1. GaAlNP (space group P3m1): DFT (LDA) (remark: without LO-TO splitting) top zone-centre optical mode 712 cm^-1
2. Co$_{2}$Cu$_{3}$ (space group Immm): EAM (force field) (remark: without LO-TO splitting) top zone-centre optical mode 288 cm^-1